First-principles data

According to r2SCAN+rVV10, a surface Mo atom (bonded to 2 O and 10 Mo, and to O of the adsorbate; 1.1 Å below the adsorbate-free surface's top heavy atom) beside intact adsorbed EtCOOH on Mo(110)-(2×1) with 0.5 ML of O in threefold hollow sites (coverage = 0.89/nm2) has a minimum Mo–O bond length of 2.04 Å, a Mo-O bond length (max) of 2.08 Å, a length of the shortest molybdenum–molybdenum bond of 2.62 Å, a largest bond length d(Mo–Mo) of 3.19 Å and a surface–adsorbate Mo–O bond length of 2.31 Å.